Simulation summary

1. triclinic B2 Ga1 In1 P4 (No. 1): MACE-MPA-0 (machine-learned potential) formation energy 0.0 eV/atom
2. tetragonal Ba1 Ga2 Ir1 Pt1 (No. 119): LAK (remark: doubtful: it includes the strain energy of another functional's geometry) formation energy -0.7 eV/atom
3. tetragonal Ag1 Al5 Ti4 (No. 123): EAM (force field) lowest optical phonon at the zone centre (negative if imaginary) 37.38 cm⁻¹
4. tetragonal C1 Fe1 Ga1 La2 (No. 123), cell parameters taken from Sc2FeGaC: HISS net magnetic moment 0.3 μB/atom
5. K2MnI6 (Fm-3m): MS1 largest spin moment on one atom 3.340 μB
6. orthorhombic C3 Hf3 Mo1 N1 (No. 38): LDA density of states within about 0.2 eV of the Fermi level 0.344 states/eV per atom
7. orthorhombic Ba2 Ga1 Se1 (No. 63): PET-MAD-S 1.6 (machine-learned potential) shear modulus (Hill average) 17.36 GPa, Young's modulus (Hill average) 43.85 GPa, Poisson's ratio (Hill average) 0.263, longitudinal speed of sound in a polycrystal 3.352 km/s, transverse speed of sound in a polycrystal 1.902 km/s, elastic Debye temperature 189.6 K
8. cubic Cs3 Na1 Nb4 O12 (No. 229): r2SCAN mean electron effective mass 0.42 m_e